| crystal | symmetry | system | method | result |
|---|---|---|---|---|
| spinel MoLi2O4 | - | - | RPBE | electron effective mass m* 2.61 m_e |
| tetragonal InBN2 | P-4m2 | +1% biaxial strain in the (001) plane | B3LYP | calculated bandgap energy 2.49 eV |